Calculated properties

## tetragonal Pt₂Ag₂O₃ in I4₁/amd
DFT-r2SCAN results
formation energy per atom: -0.34 eV atom⁻¹

## hexagonal ReNaN₂ in P6₃/mmc
DFT-r2SCAN results
formation energy per atom: -0.47 eV atom⁻¹